Simulation summary

formula, symmetry, method, remark, enthalpy of mixing ΔH_mix from the R3̄m end members Zr₅O₈ and Zr₅Se₈ [meV/atom]
Zr₅Se₅O₃, Cm, DFT (r2SCAN), doubtful: the cell and its end members may not have kept one structure, 26.04